{"compound": "monoclinic americium niobium oxide (Am3NbO6)", "space_group": "P21/c", "method": "r²SCAN", "ΔH_f [eV atom⁻¹]": -3.08}
{"compound": "tetragonal barium nickel iridium arsenide (BaNiIrAs2)", "space_group": "I-4m2", "method": "r²SCAN", "Ba 5p orbital occupancy per atom": 6.0, "barium 5p band centre (filled states only, Fermi level at zero) [eV]": -14.12, "Ni 3d orbital occupancy per atom": 8.8, "nickel 3d band centre (filled states only, Fermi level at zero) [eV]": -2.40, "Ir 5d orbital occupancy per atom": 8.0, "iridium 5d band centre (filled states only, Fermi level at zero) [eV]": -3.56}
{"compound": "orthorhombic intermetallic Ca2Cu5Ga5", "space_group": "Pmmm", "method": "r²SCAN", "unscreened intraband plasma energy [eV]": 5.24, "minimum unscreened plasma energy over polarizations [eV]": 4.56, "lowest volume plasmon energy E_p [eV]": 13.55, "negative of the ratio of the real to the imaginary part of the permittivity at 633 nm": 0.35, "solar energy absorption of an opaque layer [%]": 32, "daylight transmittance of a 10 nm film [%]": 24}
{"compound": "LiNpS2", "space_group": "I41/amd", "method": "r²SCAN", "S quadrupolar coupling magnitude [MHz]": 2.12, "highest ν_NQR(S) [MHz]": 1.10}